Computed values

We ran r2SCAN on TiAl12 [P63/m] and found that its shear modulus is 14 GPa and its modulus of elasticity in tension is 40 GPa.
We ran r2SCAN on K5Li3BaMgNi2As4S4 [P-1] and found that its calculated bandgap is 0.5 eV.
We ran r2SCAN on Ti2BC [Pmma] and found that its V/N is 11 Å3/atom.
When a (10-10) slab of InMo3Te3 [P63/m] is calculated with PET-MAD, on structures that it relaxed and DFT didn't (remark: on (10−10), nearest to In and Te), the E_a(H2O(g) dissociative adsorption, MLIP//MLIP) is 1.23 eV, the ΔE‡(H2O* dissociation, MLIP//MLIP) is 1.48 eV, the H2O dissociation TS energy from a machine-learning potential on structures it optimized is 1.23 eV and the E_ads(dissociated H2O, adjacent fragments, MLIP//MLIP) is 1.16 eV.
When Na2Mo6Se3S3 [P31m] is calculated with r2SCAN+rVV10, the compression modulus is 50 GPa.
We ran r2SCAN on HfCr2 [Fd-3m] and found that its net magnetization is 0.0 Bohr magnetons per atom.
We ran r2SCAN on a (001) slab of ScTiCN [P4/mmm] (remark: on the ScN side of (001), N next to Sc, H to N) and found that its energy of dissociatively adsorbed NH3 with adjacent fragments, using the r²SCAN functional is 0.00 eV.
We ran r2SCAN+rVV10 on WS3 [Amm2] and found that its net magnetization is 0.0 Bohr magnetons per atom.
When ThRu2P2 [Pnma] (elements: metals) is calculated with r2SCAN+rVV10 (remark: another defect is cheaper), the minimum anti-site pair energy is 6.97 eV.
When a (11-1) slab of Hf2V2Si3 [P21/c] is calculated with r2SCAN, the E_surf is 2.4 J m⁻².
We ran r2SCAN on Zn6Sc5N9 [R-3m] and found that its calculated bandgap is 0.5 eV.
We ran HSE06 on Zn3GaS4Cl [P-4] and found that its calculated minimum direct band gap is 3.15 eV and its calculated E_g (with SOC) is 3.13 eV.